* amorphous InGaZnO$_{4}$ generated with a cooling rate of 3 K/ps, O atom (bonded to 1 In, 1 Ga and 1 Zn; 2.12 Å from the defect) at an O vacancy (charge +2; the missing O was bonded to 1 Ga and 2 Zn; nearest metals Ga at 2.0 Å, Zn at 2.1 Å, Zn at 2.7 Å, Ga at 3.1 Å and Ga at 3.1 Å): HSE06 on r2SCAN geometries (remark: such values missed their lab check; a learned potential made the glass; the structure isn't a minimum in HSE06; includes a lasting rearrangement of the glass) ¹⁷O quadrupolar coupling constant C_Q 5.01 MHz
* a-In–Ga–Zn–O with cation ratio In:Ga:Zn = 2:1:1, O atom (bonded to 3 In and 1 Zn at 1.93 to 2.21 Å), pristine structure from quench run 6: r2SCAN (remark: such values missed their lab check; a learned potential made the glass; the sign means little, as η is near 1) ¹⁷O quadrupolar coupling constant C_Q -1.55 MHz, EFG asymmetry parameter η 0.96
* amorphous In-Ga oxide (In:Ga = 3:1), O atom (bonded to 1 In and 2 Ga at 1.83 to 2.14 Å), defect-free, quenched sample 4: LAK on r2SCAN geometries (remark: such values missed their lab check; a learned potential made the glass) ¹⁷O quadrupolar coupling constant C_Q 4.82 MHz
* a-In–Ga–Zn–O with cation ratio In:Ga:Zn = 3:1:2, O atom (bonded to 3 In and 1 Zn at 2.09 to 2.29 Å), pristine structure from quench run 7: r2SCAN with semicore states (remark: such values missed their lab check; a learned potential made the glass; the sign means little, as η is near 1) ¹⁷O quadrupolar coupling constant C_Q -2.21 MHz
* a-In–Ga–Zn–O with cation ratio In:Ga:Zn = 1:2:1, O atom (bonded to 1 In and 3 Zn; 2.96 Å from the defect) at interstitial H (charge -1; as a hydroxyl; nearest metals Ga at 2.4 Å, Zn at 2.5 Å, Zn at 2.5 Å, In at 2.6 Å and Ga at 2.8 Å): LAK on r2SCAN geometries (remark: such values missed their lab check; a learned potential made the glass; metals trap two of the electrons, and in HSE06 such forms are almost never as stable as charge +1) ¹⁷O quadrupolar coupling constant C_Q 0.92 MHz
* amorphous oxide of In and Zn in the atomic ratio 2:1, O atom (bonded to 2 In and 1 Zn; to 3 In and 1 Zn without the defect; 3.61 Å from the defect) at interstitial H (charge +1; as a hydroxyl; nearest metals Zn at 2.4 Å, In at 2.7 Å, In at 2.7 Å, Zn at 2.8 Å and In at 2.9 Å): r2SCAN (remark: such values missed their lab check; a learned potential made the glass; includes a lasting rearrangement of the glass) ¹⁷O quadrupolar coupling constant C_Q -2.62 MHz, EFG asymmetry parameter η 0.34
* amorphous In-Zn oxide (In:Zn = 1:2), O atom (bonded to 1 In and 3 Zn at 1.99 to 2.33 Å), defect-free, quenched sample 1: r2SCAN with semicore states (remark: such values missed their lab check; a learned potential made the glass) ¹⁷O quadrupolar coupling constant C_Q -2.49 MHz
* amorphous Ga2O3, O atom (bonded to 3 Ga; 3.63 Å from the defect) at an O vacancy holding one H (charge -1; as H on metal; the missing O was bonded to 3 Ga; nearest metals Ga at 1.1 Å, Ga at 1.6 Å, Ga at 2.5 Å, Ga at 3.1 Å and Ga at 3.4 Å): HSE06 on r2SCAN geometries (remark: such values missed their lab check; a learned potential made the glass; metals trap two of the electrons, and in HSE06 such forms are almost never as stable as charge +1) ¹⁷O quadrupolar coupling constant C_Q 4.35 MHz
* amorphous oxide of In and Ga in the atomic ratio 1:2, O atom (bonded to 1 In and 2 Ga at 1.85 to 2.12 Å), pristine structure from quench run 1: r2SCAN (remark: such values missed their lab check; a learned potential made the glass) ¹⁷O quadrupolar coupling constant C_Q 4.49 MHz, EFG asymmetry parameter η 0.18
* a-In–Ga–Zn–O with cation ratio In:Ga:Zn = 1:4:1, O atom (bonded to 4 Ga at 1.95 to 2.08 Å), pristine structure from quench run 2: r2SCAN with semicore states (remark: such values missed their lab check; a learned potential made the glass) ¹⁷O quadrupolar coupling constant C_Q 2.44 MHz
* amorphous In-Zn oxide (In:Zn = 1:3), O atom (bonded to 3 In and 1 Zn; 3.33 Å from the defect) at interstitial H (charge +1; as a hydroxyl; nearest metals Zn at 2.5 Å, Zn at 2.5 Å, Zn at 2.5 Å, Zn at 2.6 Å and Zn at 2.7 Å): HSE06 on r2SCAN geometries (remark: such values missed their lab check; a learned potential made the glass) ¹⁷O quadrupolar coupling constant C_Q -2.16 MHz
* amorphous In-Ga-Zn oxide (In:Ga:Zn = 2:1:2), O atom (bonded to 3 In; 2.94 Å from the defect) at interstitial H (charge -1; as H on metal; nearest metals Zn at 1.6 Å, Ga at 1.8 Å, In at 3.0 Å, Zn at 3.5 Å and In at 3.5 Å): HSE06 on r2SCAN geometries (remark: such values missed their lab check; a learned potential made the glass; usually not the lowest form at this charge; includes a lasting rearrangement of the glass) ¹⁷O quadrupolar coupling constant C_Q 5.88 MHz
* a-In–Ga–Zn–O with cation ratio In:Ga:Zn = 1:1:2, O atom (bonded to 1 In and 3 Zn at 1.94 to 2.21 Å), pristine structure from quench run 2: LAK on r2SCAN geometries (remark: such values missed their lab check; a learned potential made the glass; the sign means little, as η is near 1) ¹⁷O quadrupolar coupling constant C_Q -2.44 MHz
* a-In–Ga–Zn–O with cation ratio In:Ga:Zn = 3:1:1, O atom (bonded to 3 In; 2.85 Å from the defect) at an O vacancy holding one H (charge -1; as H on metal; the missing O was bonded to 3 In; nearest metals In at 1.8 Å, In at 1.9 Å, In at 2.1 Å, Ga at 3.5 Å and In at 3.7 Å): r2SCAN (remark: such values missed their lab check; a learned potential made the glass; it may ionize in a larger cell; metals trap two of the electrons, and in HSE06 such forms are almost never as stable as charge +1) ¹⁷O quadrupolar coupling constant C_Q 4.99 MHz, EFG asymmetry parameter η 0.60
* a-In–Ga–Zn–O with cation ratio In:Ga:Zn = 4:1:1, O atom (bonded to 2 In and 1 Zn at 1.93 to 2.08 Å), pristine structure from quench run 1: HSE06 on r2SCAN geometries (remark: such values missed their lab check; a learned potential made the glass) ¹⁷O quadrupolar coupling constant C_Q 5.30 MHz
* a-In–Ga–Zn–O with cation ratio In:Ga:Zn = 4:2:3, O atom (bonded to 2 In and 2 Zn; 3.38 Å from the defect) at interstitial H (charge -1; as H on metal; nearest metals In at 1.8 Å, In at 2.1 Å, Zn at 2.5 Å, Ga at 2.5 Å and Zn at 3.2 Å): HSE06 on r2SCAN geometries (remark: such values missed their lab check; a learned potential made the glass; usually not the lowest form at this charge) ¹⁷O quadrupolar coupling constant C_Q 3.75 MHz